{"compound": "YAmN₂", "space_group": "R3̄m", "method": "r²SCAN", "magnetization [T]": 1.16, "spin polarization at EF [%]": 98}
{"compound": "Fr2Cu2VTe4", "space_group": "C222", "method": "r2SCAN+rVV10", "magnetization [T]": 0.040, "spin polarization at EF [%]": 100}
{"compound": "Na₃VCl₆", "space_group": "C2", "method": "r2SCAN+U+rVV10", "magnetization [T]": 0.098}
{"compound": "K₂TlNi₃F₁₂", "space_group": "R3̄m", "method": "r2SCAN+U", "magnetization [T]": 0.22, "spin polarization at EF [%]": 100}
{"compound": "Ba₈As₂P₃", "space_group": "Cmmm", "method": "r2SCAN+rVV10", "magnetization [T]": 0.023, "spin polarization at EF [%]": 66}
{"compound": "Eu5Pt4", "space_group": "Pnma", "method": "r²SCAN", "magnetization [T]": 1.80, "spin polarization at EF [%]": 70}
{"compound": "GaRh₅S₈", "space_group": "F4̄3m", "method": "r²SCAN", "magnetization [T]": 0.096, "spin polarization at EF [%]": -99}
{"compound": "FeCo5", "space_group": "Cmmm", "method": "r²SCAN", "magnetization [T]": 2.09, "spin polarization at EF [%]": -56}